At the r2SCAN+rVV10 level, an unsupported (112) nanosheet comprising 8 cationic layers of t-ZrO2 (P42/nmc) (hkl for a 3.6 × 3.6 × 5.2 Å cell, 3 O_ads (peroxo) per 37 Å² cell per side) (remark: not checked against measurements) shows an average metal–oxygen bond distance for surface O bonded to 3 cations of 2.07 Å, an average q_Bader of surface O bound to 3 cations of -1.29 e, a mean bond length of peroxide O bound to 1 cation (at the surface) of 2.04 Å, a mean Bader charge of peroxide O bound to 1 cation (at the surface) of -0.56 e, a mean bond length of peroxide O bound to 2 cations (at the surface) of 2.21 Å and a mean Bader charge of peroxide O bound to 2 cations (at the surface) of -0.66 e.
According to r2SCAN+rVV10, a substrate-free HfO2 film with a thickness of 8 cation layers, cut parallel to the (101) plane of the polar Pca21 crystal (c as the polar axis, uptake of 4 H2O per surface plus transfer of 1 H⁺ from the positive to the negative surface, cell area 36 Å²) (remark: not checked against measurements) has an average metal–oxygen bond distance for O bonded to 3 cations at the negatively poled surface of 2.12 Å, an average Bader charge of 3-fold cation-coordinated oxygen at the negatively polarized surface of -1.32 e, a mean metal–OH distance for OH bonded to 1 metal atom at the negative polar face of 2.18 Å, a mean Bader charge of OH ligands bound to 1 cation on the face at the negative end of the polarization of -0.69 e, an average cation–OH bond length for 2-fold coordinated OH on the negative polar surface of 2.19 Å and a Bader charge averaged over OH species bonded to 2 cations at the surface with negative bound charge of -0.70 e.
According to r2SCAN+rVV10, a free-standing (111) film of 5 cation layers cut from polar orthorhombic (Pca21) Hf0.5Zr0.5O2 (polar axis c, Hf and Zr in alternate planes, with 4 × (O added as a peroxide) on each face per 45 Å² cell) (remark: not checked against measurements) has an average bond length d_avg of O coordinated to 3 metal atoms at the surface with positive polarization charge of 2.12 Å, a mean Bader partial charge on oxygen atoms bridging 3 cations at the face toward which the polarization points of -1.32 e, an average bond length d_avg of O coordinated to 4 metal atoms at the surface with positive polarization charge of 2.23 Å, a mean Bader partial charge on oxygen atoms bridging 4 cations at the face toward which the polarization points of -1.33 e, a mean bond length of peroxide O bound to 2 cations (at the polarization's positive face) of 2.16 Å and a mean Bader charge of peroxide O bound to 2 cations (at the polarization's positive face) of -0.65 e.